Computed values

When a nearest-neighbor N<sub>O</sub>–Ga<sub>Al</sub> pair in sapphire (alumina) (most stable geometry for each charge state) is calculated with r²SCAN (remark: the supercell may bias an open shell's anisotropy; not checked against measurements), the slope of the formation energy with tensile biaxial strain in the (001) plane (charge 0) is -141 meV/%, the slope of the formation energy with tensile strain under uniaxial stress along [100] (charge 0, minimum over orientations) is -74 meV/% and the slope of the formation energy with tensile strain under uniaxial stress along [100] (charge 0, maximum over orientations) is -33 meV/%.